DFT results

Y₂InP in C2/m, #12
functional: N12
near-Fermi-level density of states (DOS, window half-width ≈ 0.4 eV): 0.516 states/eV per atom

Cr₆PdPtN₂ in Fm-3m, #225
functional: DFT (r2SCAN)
near-Fermi-level density of states (DOS, window half-width ≈ 0.4 eV): 1.223 states/eV per atom
highest zone-center phonon frequency of the computed cell: 672.1 1/cm